DFT results

Calculations on gaseous Se(tBu)Cl with PBE0-D3(BJ) yield a Se-C internuclear separation (center-ligand) of 1.979 Å, a Se-Cl internuclear separation (center-ligand) of 2.164 Å, an intrinsic atomic orbital (IAO) charge of the central Se atom of 0.21 e and a QTAIM charge on the central Se of 0.34 e.